Simulation summary

Se4TeZr (C2/m)
functional: HSE06+D3(BJ)
calculated smallest direct gap: 0.796 eV
hole mass (harmonic mean over directions): 0.145 m_e